DFT results

crystal  space group  functional  remark  result
Hf7TeO16  C2  r²SCAN  -  flatness of the Wulff construction 9.48; relative area of the most exposed facet family in the Wulff construction 83 %; weighted surface energy of the Wulff shape 0.30 J/m²
Na2Mg5HfTa4Ru4  P4mm  r²SCAN  -  flatness of the Wulff construction 5.08; weighted surface energy of the Wulff shape 0.65 J/m²; E_f of a 5 nm nanoparticle -0.105 eV atom⁻¹; sphericity Ψ of the equilibrium particle shape 0.61
CsTaWO6  P4122  r²SCAN  with most of the surface rearranged  flatness of the Wulff construction 1; elongation of the Wulff shape 1.02
Sc6B8NF  P3m1  r²SCAN  -  flatness of the Wulff construction 7.09; relative area of the most exposed facet family in the Wulff construction 79 %; weighted surface energy of the Wulff shape 0.76 J/m²; E_f of a 5 nm nanoparticle -1.168 eV atom⁻¹; sphericity Ψ of the equilibrium particle shape 0.53
TlNb3O8  Cmm2  r²SCAN  with most of the surface rearranged  flatness of the Wulff construction 1.01; relative area of the most exposed facet family in the Wulff construction 44 %; weighted surface energy of the Wulff shape 0.77 J/m²; E_f of a 5 nm nanoparticle -2.554 eV atom⁻¹; sphericity Ψ of the equilibrium particle shape 0.89
CsY3Ru8Ge4Si2As2  P4/mmm  r²SCAN  -  flatness of the Wulff construction 5.09; E_f of a 5 nm nanoparticle -0.556 eV atom⁻¹
ZnSe  P-3m1  r²SCAN  -  flatness of the Wulff construction 1; elongation of the Wulff shape 2.74